First-principles data

Compound  Symmetry  Case  Method  Remark  Result
monoclinic Pb₅CdS₆  C2/m, No. 12  -  MACE-MPA-0 (machine-learned potential)  -  mean atomic volume 26.2 Å3/atom
Y3PAs2  Immm  -  PET-OMat-S (machine-learned potential)  -  mean atomic volume 24.1 Å3/atom
tetragonal Hf₂TaIr(110) surface  P4/mmm, No. 123  film 9.2 angstroms in thickness  r²SCAN  -  mean nearest-neighbour distance 2.762 angstrom; vertical distance between the film's topmost and bottommost nuclei 7.025 angstrom; minimum distance between any two atoms 2.703 angstrom
monoclinic HfNb₂Sn(100) surface  P2₁/m, No. 11  film 8.5 angstroms in thickness  HSE  -  WF 3.82 eV
rhombohedral Ba₂Au₆ZnGa  R3̄m, No. 166  -  PET-MAD-S 1.6 (machine-learned potential)  -  mean atomic volume 24.2 Å3/atom
trigonal Sr₆Pt₂Pd(101̄0) surface  P3̄1m, No. 162  film 12.7 angstroms in thickness  r²SCAN  -  calculated energy band gap 0.00 eV
CaAg2Sn  Pmmn  (001) surface, 10.6 Å film  HISS  -  mean density of states in a window of roughly ±0.2 eV centred on EF 0.173 states/eV per atom
rhombohedral FeCoPtNi  R3m, No. 160  -  GGA-PBEsol  -  E_f 0.04 eV/atom
wolframite-type FeNbO₄  -  -  GGA-PBEsol  -  maximum local spin moment 3.964 Bohr magnetons
Rh2O3(II)-type Fe2O3  Pbcn  P substituting for O (site 1 of 2), 1 in 24  HSE  doubtful: the run may have ended in a false, metastable or unconverged electronic or spin state  cell spin magnetic moment 65 Bohr magnetons
rhombohedral CoNi(0001) surface  R3̄m, No. 166  film 8.0 angstroms in thickness  r²SCAN  -  mean nearest-neighbour distance 2.453 angstrom; vertical distance between the film's topmost and bottommost nuclei 5.995 angstrom; minimum distance between any two atoms 2.453 angstrom
Zn4S3Se  P63mc  Te substituting for Se, 1 in 6  HSE  doubtful: it includes the strain energy of another functional's geometry  energy of substitution 0.92 eV
CaCu2O3  Pmmn  -  GGA-PBEsol  -  spectral reflectance at 589 nm 24.40 %; real part of the complex refractive index at 589 nm 1.241; optical constant k at λ = 589 nm 1.242; real part of the complex refractive index at 193 nm 1.488; optical constant k at λ = 193 nm 1.093
monoclinic Cu₂CdGeSTe₃  Cm, No. 8  P-on-Te substitution (P_Te) (site 1 of 2), 1 out of 12  r²SCAN+SOC  doubtful: it includes the strain energy of another functional's geometry  energy of substitution 0.60 eV
YScPd2Ga2  P-3m1  (11-20) surface, 6.6 Å film  WC  doubtful: it includes the strain energy of another functional's geometry  γ_surf 1.70 J m⁻²
monoclinic Ge₃Si₃N₈  Cc, No. 9  -  GW (G0W0@r²SCAN)  -  calculated largest energy gap near the Fermi level 5.262 eV; calculated energy gap between occupied and unoccupied states 5.262 eV
triclinic CsHIF₇(100) surface  P1̄, No. 2  film 10.2 angstroms in thickness  r²SCAN+SOC  -  calculated direct gap Eg,dir 4.833 eV
monoclinic PtSn₂V₂Se₁₀  Cm, No. 8  -  HSE  -  calculated energy band gap 0.00 eV
monoclinic Ge₅Si₂C  Pm, No. 6  As-on-Ge substitution (As_Ge) (site 3 of 5), 1 out of 20  HISS  doubtful: a missing or small moment may come from starting with too little spin, or none  mean density of states in a window of roughly ±0.4 eV centred on EF 0.108 states/eV per atom
KIn5S8  C2/m  neutral In vacancy (site 3 of 3), 28-atom cell  AM05  -  cell spin magnetic moment 0.999 Bohr magnetons
rhombohedral PtPdNi₂(112̄0) surface  R3̄m, No. 166  film 5.3 angstroms in thickness  SevenNet-0 (machine-learned potential)  -  γ_surf 1.90 J m⁻²
orthorhombic Fe₃Co₄NiB₄  Cmm2, No. 35  Mn-on-Fe substitution (Mn_Fe) (next to 4 B, 8 Co, 1 Fe and 2 Ni), 1 out of 9  GGA-PBEsol  -  energy of substitution -0.05 eV
tetragonal BaCuSn  P4/nmm, No. 129  -  PET-OMAD-S (machine-learned potential)  -  E_f -0.39 eV/atom
rhombohedral La₈Bi₃Te₄Se  R3̄m, No. 166  -  OFR2  -  mean density of states in a window of roughly ±0.4 eV centred on EF 0.580 states/eV per atom
Sc5Sn3  P63/mcm  Ga substituting for Sn, 1 in 12  DFT-LDA  -  mean density of states in a window of roughly ±0.4 eV centred on EF 0.781 states/eV per atom
ilmenite-type CaSnO₃  -  Na-on-Ca substitution (Na_Ca), 1 out of 8  r²SCAN+D3(BJ)  -  energy of substitution 5.44 eV
trigonal HfZr₂Co₃  P3̄m1, No. 164  -  GGA-PBEsol  doubtful  mean atomic volume 15.4 Å3/atom
Mn2FeGa  F-43m  (110) surface, 4.0 Å film  r²SCAN  -  mean density of states in a window of roughly ±0.2 eV centred on EF 0.665 states/eV per atom; spin polarisation near the Fermi level -21.19 %; maximum local spin moment 3.659 Bohr magnetons
monoclinic FeNb₂O₆(001) surface  C2/m, No. 12  film 17.9 angstroms in thickness  r²SCAN  -  magnetization M 0.44 Bohr magnetons per atom
NbSeBr3  P2/c  neutral Nb vacancy, 40-atom cell  HSE06+D3(BJ)  -  calculated largest energy gap near the Fermi level 1.059 eV; calculated energy gap between occupied and unoccupied states 1.059 eV; cell spin magnetic moment 1 Bohr magnetons; maximum local spin moment 0.392 Bohr magnetons
monoclinic TaSn₃S₂Se₆  P2/m, No. 10  2D slab, 2 layers thick  HSE12s  -  mean density of states in a window of roughly ±0.2 eV centred on EF 0.123 states/eV per atom
tetragonal CaMnAsH(100) surface  P4/nmm, No. 129  film 3.8 angstroms in thickness  PBEsol+SOC  -  calculated energy band gap 0.00 eV